Calculated properties

gas-phase reaction GeMe3(NSi2H6) → GeMe3 + NSi2H6, NSi2H6: disilylamido by a collision-limit estimate on ωB97M-V//PBE0-D3(BJ) (remark: not checked against measurements) => log10 of an upper bound on the high-pressure rate constant in s⁻¹ (200 °C) -24.9, log10 of an upper bound on the high-pressure rate constant in s⁻¹ (300 °C) -17.2, log10 of an upper bound on the high-pressure rate constant in s⁻¹ (400 °C) -11.7
gas-phase reaction YF → Y + F by a collision-limit estimate on ωB97M-V//PBE0-D3(BJ) (remark: not checked against measurements) => log10 of an upper bound on the high-pressure rate constant in s⁻¹ (200 °C) -58.2, log10 of an upper bound on the high-pressure rate constant in s⁻¹ (300 °C) -45.3, log10 of an upper bound on the high-pressure rate constant in s⁻¹ (400 °C) -36.3
gas-phase reaction AlCl2(NMe2) → AlCl2 + NMe2 by a collision-limit estimate on ωB97M(2)//PBE0-D3(BJ) (remark: not checked against measurements) => log10 of an upper bound on the high-pressure rate constant in s⁻¹ (200 °C) -23.8, log10 of an upper bound on the high-pressure rate constant in s⁻¹ (300 °C) -16.2, log10 of an upper bound on the high-pressure rate constant in s⁻¹ (400 °C) -10.9
gas-phase reaction InH2(NH2) → InH2 + NH2 by a collision-limit estimate on CCSD(T)//PBE0-D3(BJ) (remark: not checked against measurements) => log10 of an upper bound on the high-pressure rate constant in s⁻¹ (200 °C) -18.2, log10 of an upper bound on the high-pressure rate constant in s⁻¹ (300 °C) -12.0, log10 of an upper bound on the high-pressure rate constant in s⁻¹ (400 °C) -7.7
the gas-phase reaction AlHF2 → AlF2 + H by a collision-limit estimate on ωB97M-V//PBE0-D3(BJ) (remark: not checked against measurements) => log10 of an upper bound on the high-pressure rate constant in s⁻¹ (200 °C) -23.7, log10 of an upper bound on the high-pressure rate constant in s⁻¹ (300 °C) -16.7, log10 of an upper bound on the high-pressure rate constant in s⁻¹ (400 °C) -11.7
the gas-phase reaction AlMeCl2(C2H4) → AlMeCl2 + C2H4 by a collision-limit estimate on ωB97M(2)//PBE0-D3(BJ) (remark: not checked against measurements; at the collision or kT/h limit) => log10 of an upper bound on the high-pressure rate constant in s⁻¹ (300 °C) 13.1
the gas-phase reaction ZnHPh → ZnH + Ph by a collision-limit estimate on CCSD(T)//PBE0-D3(BJ) (remark: not checked against measurements) => log10 of an upper bound on the high-pressure rate constant in s⁻¹ (200 °C) -22.1, log10 of an upper bound on the high-pressure rate constant in s⁻¹ (300 °C) -15.1, log10 of an upper bound on the high-pressure rate constant in s⁻¹ (400 °C) -10.3
gas-phase reaction InH2(NMe2) → InH(NMe2) + H by a collision-limit estimate on PBE0-D3(BJ) (remark: not checked against measurements) => log10 of an upper bound on the high-pressure rate constant in s⁻¹ (200 °C) -15.0, log10 of an upper bound on the high-pressure rate constant in s⁻¹ (300 °C) -9.4, log10 of an upper bound on the high-pressure rate constant in s⁻¹ (400 °C) -5.5
gas-phase reaction V(iBu)Cl3 → VCl3 + iBu by a collision-limit estimate on ωB97M-V//PBE0-D3(BJ) (remark: not checked against measurements; unsure, as CCSD(T) disagrees) => log10 of an upper bound on the high-pressure rate constant in s⁻¹ (200 °C) 2.1, log10 of an upper bound on the high-pressure rate constant in s⁻¹ (300 °C) 5.3, log10 of an upper bound on the high-pressure rate constant in s⁻¹ (400 °C) 7.5
gas-phase reaction NHCl2 → NHCl + Cl by a collision-limit estimate on PBE0-D3(BJ) (remark: not checked against measurements) => log10 of an upper bound on the high-pressure rate constant in s⁻¹ (200 °C) -4.6, log10 of an upper bound on the high-pressure rate constant in s⁻¹ (300 °C) -0.9, log10 of an upper bound on the high-pressure rate constant in s⁻¹ (400 °C) 1.7
gas-phase reaction TeBr → Te + Br by a collision-limit estimate on ωB97M(2)//PBE0-D3(BJ) (remark: not checked against measurements; spin-orbit coupling is treated only roughly) => log10 of an upper bound on the high-pressure rate constant in s⁻¹ (200 °C) -9.5, log10 of an upper bound on the high-pressure rate constant in s⁻¹ (300 °C) -5.3, log10 of an upper bound on the high-pressure rate constant in s⁻¹ (400 °C) -2.4
gas-phase reaction Si(nBu)(OMe)3 → Si(OMe)3 + nBu by a collision-limit estimate on CCSD(T)//PBE0-D3(BJ) (remark: not checked against measurements) => log10 of an upper bound on the high-pressure rate constant in s⁻¹ (200 °C) -22.9, log10 of an upper bound on the high-pressure rate constant in s⁻¹ (300 °C) -15.3, log10 of an upper bound on the high-pressure rate constant in s⁻¹ (400 °C) -9.9
the gas-phase reaction MoF3 → MoF2 + F by a collision-limit estimate on r²SCAN-D4//PBE0-D3(BJ) (remark: not checked against measurements) => log10 of an upper bound on the high-pressure rate constant in s⁻¹ (200 °C) -41.4, log10 of an upper bound on the high-pressure rate constant in s⁻¹ (300 °C) -31.2, log10 of an upper bound on the high-pressure rate constant in s⁻¹ (400 °C) -24.0
gas-phase reaction PEt2 → PEt + Et by a collision-limit estimate on ωB97M(2)//PBE0-D3(BJ) (remark: not checked against measurements) => log10 of an upper bound on the high-pressure rate constant in s⁻¹ (200 °C) -10.8, log10 of an upper bound on the high-pressure rate constant in s⁻¹ (300 °C) -5.4, log10 of an upper bound on the high-pressure rate constant in s⁻¹ (400 °C) -1.6
gas-phase reaction As(NMe2)2 → As(NMe2) + NMe2 by a collision-limit estimate on r²SCAN-D4//PBE0-D3(BJ) (remark: not checked against measurements; a ground state's spin is unsure) => log10 of an upper bound on the high-pressure rate constant in s⁻¹ (200 °C) -5.4, log10 of an upper bound on the high-pressure rate constant in s⁻¹ (300 °C) -1.2, log10 of an upper bound on the high-pressure rate constant in s⁻¹ (400 °C) 1.7
gas-phase reaction AlH2(OtBu) → AlH2 + OtBu by a collision-limit estimate on ωB97M-V//PBE0-D3(BJ) (remark: not checked against measurements) => log10 of an upper bound on the high-pressure rate constant in s⁻¹ (200 °C) -35.9, log10 of an upper bound on the high-pressure rate constant in s⁻¹ (300 °C) -26.4, log10 of an upper bound on the high-pressure rate constant in s⁻¹ (400 °C) -19.7
gas-phase reaction Ga(allyl) → Ga + allyl by a collision-limit estimate on ωB97M-V//PBE0-D3(BJ) (remark: not checked against measurements) => log10 of an upper bound on the high-pressure rate constant in s⁻¹ (200 °C) -8.0, log10 of an upper bound on the high-pressure rate constant in s⁻¹ (300 °C) -3.8, log10 of an upper bound on the high-pressure rate constant in s⁻¹ (400 °C) -0.8
gas-phase reaction NHF2 → NF2 + H by a collision-limit estimate on CCSD(T)//PBE0-D3(BJ) (remark: not checked against measurements) => log10 of an upper bound on the high-pressure rate constant in s⁻¹ (200 °C) -17.7, log10 of an upper bound on the high-pressure rate constant in s⁻¹ (300 °C) -11.7, log10 of an upper bound on the high-pressure rate constant in s⁻¹ (400 °C) -7.5
gas-phase reaction Ru(MeCp)2 → Ru(MeCp) + MeCp by a collision-limit estimate on CCSD(T)//PBE0-D3(BJ) (remark: not checked against measurements) => log10 of an upper bound on the high-pressure rate constant in s⁻¹ (200 °C) -44.8, log10 of an upper bound on the high-pressure rate constant in s⁻¹ (300 °C) -33.2, log10 of an upper bound on the high-pressure rate constant in s⁻¹ (400 °C) -25.0
the gas-phase reaction TaF4(OiPr) → TaF3(OiPr) + F by a collision-limit estimate on ωB97M-V//PBE0-D3(BJ) (remark: not checked against measurements) => log10 of an upper bound on the high-pressure rate constant in s⁻¹ (200 °C) -46.9, log10 of an upper bound on the high-pressure rate constant in s⁻¹ (300 °C) -35.7, log10 of an upper bound on the high-pressure rate constant in s⁻¹ (400 °C) -27.8
the gas-phase reaction ZnCl(StBu) → ZnCl + StBu by a collision-limit estimate on ωB97M-V//PBE0-D3(BJ) (remark: not checked against measurements) => log10 of an upper bound on the high-pressure rate constant in s⁻¹ (200 °C) -18.2, log10 of an upper bound on the high-pressure rate constant in s⁻¹ (300 °C) -11.8, log10 of an upper bound on the high-pressure rate constant in s⁻¹ (400 °C) -7.3
gas-phase reaction Y(OSiMe3)3 → Y(OSiMe3)2 + OSiMe3 by a collision-limit estimate on ωB97M-V//PBE0-D3(BJ) (remark: not checked against measurements) => log10 of an upper bound on the high-pressure rate constant in s⁻¹ (200 °C) -41.9, log10 of an upper bound on the high-pressure rate constant in s⁻¹ (300 °C) -31.4, log10 of an upper bound on the high-pressure rate constant in s⁻¹ (400 °C) -24.0
the gas-phase reaction Se(OEt)2 → Se(OEt) + OEt by a collision-limit estimate on ωB97M(2)//PBE0-D3(BJ) (remark: not checked against measurements) => log10 of an upper bound on the high-pressure rate constant in s⁻¹ (200 °C) -7.1, log10 of an upper bound on the high-pressure rate constant in s⁻¹ (300 °C) -2.3, log10 of an upper bound on the high-pressure rate constant in s⁻¹ (400 °C) 1.0
gas-phase reaction HfCl4 → HfCl3 + Cl by a collision-limit estimate on CCSD(T)//PBE0-D3(BJ) (remark: not checked against measurements) => log10 of an upper bound on the high-pressure rate constant in s⁻¹ (200 °C) -38.0, log10 of an upper bound on the high-pressure rate constant in s⁻¹ (300 °C) -28.4, log10 of an upper bound on the high-pressure rate constant in s⁻¹ (400 °C) -21.6
gas-phase reaction B(NMe2)(OiPr)2 → B(NMe2)(OiPr) + OiPr by a collision-limit estimate on ωB97M(2)//PBE0-D3(BJ) (remark: not checked against measurements) => log10 of an upper bound on the high-pressure rate constant in s⁻¹ (200 °C) -38.3, log10 of an upper bound on the high-pressure rate constant in s⁻¹ (300 °C) -27.9, log10 of an upper bound on the high-pressure rate constant in s⁻¹ (400 °C) -20.6
gas-phase reaction SnH2(thf) → SnH2 + THF, thf: tetrahydrofuran by a collision-limit estimate on CCSD(T)//PBE0-D3(BJ) (remark: not checked against measurements) => log10 of an upper bound on the high-pressure rate constant in s⁻¹ (200 °C) 8.9, log10 of an upper bound on the high-pressure rate constant in s⁻¹ (300 °C) 10.3, log10 of an upper bound on the high-pressure rate constant in s⁻¹ (400 °C) 11.2
the gas-phase reaction Mo(CO)5(OH2) → Mo(CO)5 + H2O by a collision-limit estimate on ωB97M-V//PBE0-D3(BJ) (remark: not checked against measurements) => log10 of an upper bound on the high-pressure rate constant in s⁻¹ (200 °C) 8.1, log10 of an upper bound on the high-pressure rate constant in s⁻¹ (300 °C) 9.5, log10 of an upper bound on the high-pressure rate constant in s⁻¹ (400 °C) 10.5
gas-phase reaction ReCp(CO)2(NCMe) → ReCp(CO)2 + MeCN, NCMe: acetonitrile by a collision-limit estimate on r²SCAN-D4//PBE0-D3(BJ) (remark: not checked against measurements) => log10 of an upper bound on the high-pressure rate constant in s⁻¹ (200 °C) -3.1, log10 of an upper bound on the high-pressure rate constant in s⁻¹ (300 °C) 0.5, log10 of an upper bound on the high-pressure rate constant in s⁻¹ (400 °C) 3.1
gas-phase reaction Si(NMe2)3(OCH2CF3) → Si(NMe2)3 + OCH2CF3 by a collision-limit estimate on PBE0-D3(BJ) (remark: not checked against measurements) => log10 of an upper bound on the high-pressure rate constant in s⁻¹ (200 °C) -32.5, log10 of an upper bound on the high-pressure rate constant in s⁻¹ (300 °C) -23.1, log10 of an upper bound on the high-pressure rate constant in s⁻¹ (400 °C) -16.5
gas-phase reaction BMe2(OSiMe3) → BMe2 + OSiMe3 by a collision-limit estimate on r²SCAN-D4//PBE0-D3(BJ) (remark: not checked against measurements) => log10 of an upper bound on the high-pressure rate constant in s⁻¹ (200 °C) -45.1, log10 of an upper bound on the high-pressure rate constant in s⁻¹ (300 °C) -33.8, log10 of an upper bound on the high-pressure rate constant in s⁻¹ (400 °C) -25.8
the gas-phase reaction NbF4Cl → NbF4 + Cl by a collision-limit estimate on ωB97M-V//PBE0-D3(BJ) (remark: not checked against measurements) => log10 of an upper bound on the high-pressure rate constant in s⁻¹ (200 °C) -21.1, log10 of an upper bound on the high-pressure rate constant in s⁻¹ (300 °C) -14.5, log10 of an upper bound on the high-pressure rate constant in s⁻¹ (400 °C) -9.8
gas-phase reaction P(iBu)Cl2 → PCl2 + iBu by a collision-limit estimate on ωB97M-V//PBE0-D3(BJ) (remark: not checked against measurements) => log10 of an upper bound on the high-pressure rate constant in s⁻¹ (200 °C) -12.3, log10 of an upper bound on the high-pressure rate constant in s⁻¹ (300 °C) -6.6, log10 of an upper bound on the high-pressure rate constant in s⁻¹ (400 °C) -2.7